We ran optB88-vdW on WMo in Cmmm (remark: doubtful: it includes the strain energy of another functional's geometry) and found that its ΔE (vs. Cmm2 phase) is -3.1 meV per atom.
We ran r2SCAN on MoRe in R-3m (remark: doubtful: it includes the strain energy of another functional's geometry) and found that its ΔE (vs. Cmm2 phase) is 139.0 meV per atom.